Computed values

Within DFT (r2SCAN), B₂O₃ (space group R-3c) is found to have an E_f of -2.52 eV/atom. Measurements on B2O3 (α (hexagonal), P3121) find a formation enthalpy of -1272.8 kJ/mol, or -2.6383 eV/atom (single crystal). La2Cu15Zn2 (space group R-3m) was studied in DFT (r2SCAN), where its shear modulus of elasticity equals 28 GPa and its elastic modulus (E) equals 79 GPa. Lu2MoO6 (space group C2/c) was studied in an optimally tuned hybrid (PBE-based), where its tuned short-range Fock exchange fraction α equals 29.2 % and its WF spread Ω for the orbital used to tune the hybrid equals 1.16 Å². a Pd₅Se₄(130) slab (space group I4/m) was studied in DFT (r2SCAN) (remark: perhaps lowered by a distortion), where its surface energy σ equals 0.42 J/m^2. Ga₂SnI₈ (space group C2/m) (nonmagnetic calculation) was studied in r2SCAN+rVV10, where its computed Eg (direct) equals 2.13 eV. Within G0W0@r2SCAN, CaC2 (space group I4/mmm) is found to have a computed G0W0 band gap of 3.51 eV. Nb36PtSi23 (space group Pmm2) was studied in DFT (r2SCAN), where its crystal density equals 7.26 g/cm³, its E_compound − E_competing phases equals 33 meV atom⁻¹, its atomization energy per atom equals 6.45 eV/atom and its D(EF) equals 0.56 per eV per atom. Within the study of a defect (r2SCAN, against HSE06's band edges), an interstitial silver atom (Agᵢ) in ordered Mg₂.₅Zn₀.₅N₂ (space group Pmmn) is found to have a defect formation enthalpy at mid-gap EF under the growth conditions most favourable to the defect of 1.89 eV and a formation energy of the interstitial with the Fermi level at midgap, referenced to the pure element of 1.70 eV. TaRu₃ (space group P6₃/mmc) was studied in DFT (r2SCAN), where its crystal density equals 13.84 g/cm³, its E_compound − E_competing phases equals 76 meV atom⁻¹, its atomization energy per atom equals 6.90 eV/atom and its D(EF) equals 1.21 per eV per atom. Within DFT (r2SCAN), SrZrSi2O7 (space group P21/c) is found to have a crystal density of 3.91 g/cm³, an E_compound − E_competing phases of 9 meV atom⁻¹ and an atomization energy per atom of 6.68 eV/atom. Within HSE06 with spin-orbit coupling where it matters, at 300 K, In₈Al₂₃BiP₃₂ (space group P-42m) (carriers: holes) is found to have a HSE06 density-of-states hole mass mdh of 1.64 m_e. Within DFT (r2SCAN), monoclinic HfO₂ (nonmagnetic calculation) is found to have an E_f of -3.80 eV/atom. In experiments on HfO2 (monoclinic, P21/c), the formation enthalpy is -1144.7 kJ/mol (298 K). Within DFT (r2SCAN), LiCaSb (space group Pnma) is found to have a computed bandgap energy of 1.00 eV. A neutral vacancy on the nitrogen sublattice (V_N) in Ca₃Ga₂N₄ (space group C2/c) was studied in DFT (r2SCAN), where its net moment change per monovacancy (ΔM_vac) equals 1 μ_B. Within DFT (r2SCAN), Sc2Zn3Ge (space group Pmc21) is found to have an atomic volume of 17.2 Å³ per atom. The (130) surface of Zr3AlO (space group Cmcm) was studied in r2SCAN+rVV10, where its vacuum work function equals 3.86 eV. Within G0W0@r2SCAN, alpha-Ga4GeO8 (space group C2/m) is found to have a computed G0W0 band gap of 5.08 eV. Ag3NbTe2Se2 (space group Cmm2) was studied in DD-RSH-CAM with spin-orbit coupling, where its computed bandgap energy equals 2.01 eV. Nb₂OF₈ (space group C2/m) was studied in hybrid DFT (HSE06), where its computed bandgap energy equals 4.82 eV. Within r2SCAN+rVV10, a neutral vacancy on the copper sublattice (V_Cu) in AgCuCdSiTe₄ (space group I-4) is found to have a net moment change per monovacancy (ΔM_vac) of 0.00 μ_B. Pd₄PbGeAs₂ (space group Imm2) was studied in r2SCAN+rVV10, where its shear modulus of elasticity equals 32 GPa and its elastic modulus (E) equals 88 GPa. Within DFT (r2SCAN), Co₄Al₂₀C (space group P-42m) (nonmagnetic calculation) is found to have a crystal density of 3.45 g/cm³, an atomization energy per atom of 4.07 eV/atom and a D(EF) of 0.244 per eV per atom. Mg₇CdIn₈Se₁₆S₄ (space group P3m1) was studied in HSE06+D3, where its net magnetization equals 0.00 μ_B/atom. Within DFT (r2SCAN), MgCr₂Se₄ (space group Fd-3m) is found to have an atomic volume of 22.0 Å³ per atom.